Task: estimate the DFT (r2SCAN) result for MgTi5Zn6 [Immm].
Answer: 3d orbital population per Ti atom (occupied states) 3.2, normalized first moment of the occupied Ti 3d projected density of states about EF -1.40 eV, 3d orbital population per Zn atom (occupied states) 9.9 and normalized first moment of the occupied Zn 3d projected density of states about EF -7.28 eV

Q: What does DFT (r2SCAN) give for KAmHfZrO6 [Cm]?
A: The CBM effective mass is 22.00 m₀.

Q: What does DFT (r2SCAN) give for Cs2Tl2PtO6 [C2/m]?
A: The atomic volume is 18.3 Å³/atom.

Task: estimate the r2SCAN+rVV10 result for Ba2CaBi2 [P-3m1].
Answer: CBM effective mass 0.19 m₀

Q: What does DFT (r2SCAN) give for La6Ti2O5S8 [P21/m]?
A: The distance to the convex hull is 3 meV per atom, the cohesive energy is 6.24 eV/atom and the volumetric mass density is 5.02 g/cc.

Task: estimate the r2SCAN+rVV10 result for Rb2MoO2S2 [C2/c].
Answer: distance to the convex hull 0.0 meV per atom, cohesive energy 4.52 eV/atom and volumetric mass density 3.51 g/cc

Q: What does r2SCAN+U give for Ag2CuPt2O6 [C2/m]?
A: The magnetic moment per atom is 0.00 μB per atom.

Q: What does r2SCAN+rVV10 give for TlAsTe2 [R3m]?
A: The first-neighbor distance r(As–Te) is 2.89 Å and the first-neighbor distance r(Tl–Te) is 3.33 Å.

Task: estimate the r2SCAN+rVV10 result for Y8CAs3Te4 [R-3m].
Answer: real relative permittivity (n² − k²) at 633 nm 9.0 and imaginary part of the dielectric function at 633 nm 5.7

Q: What does DFT (r2SCAN) give for Pd2AgAu [P4/mmm]?
A: The principal EFG component Vzz at the Pd site is -2.35 ×10²¹ V/m², the (Vxx − Vyy)/Vzz at the Pd site is 0.78, the Pd NQCC (absolute value) is 37.5 MHz, the highest zero-field quadrupole resonance frequency of the Pd nuclei is 10.3 MHz, the principal EFG component Vzz at the Ag site is 0.58 ×10²¹ V/m² and the (Vxx − Vyy)/Vzz at the Ag site is 0.00.

Task: estimate the DFT (r2SCAN) result for In2Ta2NbS6 [R32].
Answer: Fermi-level density of states g(EF) in the presence of SOC 0.25 per eV per atom

Q: What does DFT (r2SCAN) give for YSc2Fe9 [R-3m]?
A: The formation energy from the elements is -0.08 eV/atom.